First-principles data

AlCl₃ on a clean germanium (100) surface, p(2×2) reconstruction with asymmetric (buckled) dimers (coverage 0.78 per nm², intact) was studied in ωB97M-V//r2SCAN+rVV10 (remark: the same calculation in r2SCAN+rVV10 missed its lab check; counts from the monomer, though the vapour can be largely dimers), where its ΔE_ads (negative means binding) equals -1.88 eV. EtCOOH adsorbed on β-Si3N4(0001) with 6.0 F and 6.0 NH per nm² (coverage 0.67 per nm², intact) was studied in rev-vdW-DF2//r2SCAN+rVV10 (remark: not checked against measurements), where its ΔE_ads (negative means binding) equals -0.65 eV. CH₄ on a clean silicon (100) surface, p(2×2) reconstruction with asymmetric (buckled) dimers (coverage 0.85 per nm², intact) was studied in RPBE-D3//r2SCAN+rVV10 (remark: the same calculation in r2SCAN+rVV10 missed its lab check), where its ΔE_ads (negative means binding) equals -0.17 eV. Within r2SCAN+rVV10, tricarbonyl(1,3-cyclohexadiene)ruthenium adsorbed on hydroxylated anatase TiO2(001), with 4.7 terminal OH per nm² (coverage 0.78 per nm², intact) (remark: not checked against measurements; the real surface's reconstruction is left out) is found to have a ΔE_ads (negative means binding) of -0.79 eV. SiH₃Cl on Ru(0001) with every fcc hollow filled by H (coverage 0.99 per nm², intact) was studied in rev-vdW-DF2 (remark: not checked against measurements), where its ΔE_ads (negative means binding) equals -0.27 eV. HfCl₄ adsorbed on α-cristobalite SiO₂(101) with 2.4 × 10¹⁴ OSiMe3 and 2.4 × 10¹⁴ OH per cm² (coverage 0.61 per nm², intact) was studied in ωB97M-V//r2SCAN+rVV10 (remark: not checked against measurements; distant slab atoms move, so it may depend on the cell's size; one of several forms of this termination), where its ΔE_ads (negative means binding) equals -1.15 eV. Within rev-vdW-DF2//r2SCAN+rVV10, thiophene adsorbed on amorphous Al2O3 with 7.2 OH per nm² (coverage 0.90 per nm², intact) (remark: not checked against measurements; one small patch, and a learned potential made the glass; the surface is metastable, as it has a lower form; a bond of the surface opens) is found to have a ΔE_ads (negative means binding) of -0.64 eV. Within r2SCAN+rVV10, GaEt3 adsorbed on fluorinated wurtzite ZnO(10-10), with 11.9 F per nm² (coverage 0.75 per nm², intact) (remark: not checked against measurements; partly dissociated, with a bond stretched by over 18%; the surface is metastable, as it has a lower form; at best metastable, as a reacted form is lower in r2SCAN+rVV10; a bond of the surface opens) is found to have a ΔE_ads (negative means binding) of -1.33 eV. Within vdW-DF2, SiMe3Cl adsorbed on TiN(111), with a full layer of O in the places of the next N, and H on one O in three (coverage 1.08 per nm², intact) (remark: not checked against measurements; an idealized termination) is found to have a ΔE_ads (negative means binding) of -0.57 eV. Within rev-vdW-DF2//r2SCAN+rVV10, H₂O adsorbed on AlN(10-10) with one OH on each top Al and one H on each top N (coverage 1.08 per nm², intact) (remark: not checked against measurements; the surface is metastable, as it has a lower form) is found to have a ΔE_ads (negative means binding) of -0.54 eV. Within r2SCAN+rVV10, NMe3 adsorbed on fluorinated monoclinic HfO2(-111), with 18.3 F per nm² (coverage 0.76 per nm², intact) (remark: not checked against measurements; the surface is metastable, as it has a lower form; a bond of the surface opens) is found to have a ΔE_ads (negative means binding) of -1.17 eV. Within r2SCAN+rVV10, the clean Pt(111) surface with adsorbed methanol (coverage 0.94 per nm², intact) (remark: this method missed its lab check) is found to have a ΔE_ads (negative means binding) of -0.71 eV. SiBr₃N(CH₃)₂/NbSi₂(10-12) (Si-terminated) was studied in r2SCAN+rVV10//rev-vdW-DF2 (remark: the same calculation in rev-vdW-DF2 missed its lab check), where its binding energy to the surface (negative if bound) equals -0.80 eV and its formation energy against CH₄(g), NH₃(g), SiH₄(g), HBr(g) and H₂(g) equals -1.66 eV. SiF₃CH₃ adsorbed on tetragonal MoSi₂(110) with mixed Mo/Si termination was studied in optB88-vdW//rev-vdW-DF2 (remark: the same calculation in rev-vdW-DF2 missed its lab check), where its binding energy to the surface (negative if bound) equals -0.49 eV and its formation energy ΔE_f with respect to gaseous CH₄, SiH₄, HF and H₂ equals -4.51 eV. H₂ adsorbed on (111)-oriented, Ni/Si-terminated NiSi after prior adsorption of 5.2 H atoms per nm² (1.16 nm² cell) was studied in rev-vdW-DF2 (remark: this method missed its lab check on clean surfaces; the search may have missed a lower arrangement of the layer), where its binding energy to the surface (negative if bound) equals -0.08 eV. Within rev-vdW-DF2, BuSH adsorbed on bare θ-TaN(0001), ending in Ta (coverage 1.12 per nm², intact) (remark: the same calculation in r2SCAN+rVV10 missed its lab check; the surface is metastable, as it has a lower form; at best metastable, as a reacted form is lower in r2SCAN+rVV10) is found to have a ΔE_ads (negative means binding) of -2.25 eV. HCl adsorbed on Ir(111) precovered with 7.8 Cl per nm² (1.03 nm² cell) was studied in optB88-vdW//rev-vdW-DF2 (remark: the same calculation in rev-vdW-DF2 missed its lab check on clean surfaces; the search may have missed a lower arrangement of the layer), where its binding energy to the surface (negative if bound) equals -0.26 eV. SiH4 adsorbed on Mo(110) precovered with 5.3 Cl per nm² (1.12 nm² cell) was studied in optB88-vdW//rev-vdW-DF2 (remark: the same calculation in rev-vdW-DF2 missed its lab check on clean surfaces; the layer rearranges into a higher form than its reference, and a lower one may exist; it may split as it lands), where its binding energy to the surface (negative if bound) equals -1.43 eV. Within rev-vdW-DF2, MoOBr* on the Mo/N-terminated β-Mo₂N(001) surface (remark: this method missed its lab check) is found to have a binding energy to the surface (negative if bound) of -6.01 eV and a formation energy w.r.t. Mo(s) + HBr(g) + H₂O(g) + H₂(g) of -2.62 eV. the CuO/Cu(111) adsorption system was studied in rev-vdW-DF2 (remark: this method missed its lab check), where its binding energy to the surface (negative if bound) equals -4.02 eV and its formation energy relative to Cu(s), H₂O(g) and H₂(g) equals 1.60 eV.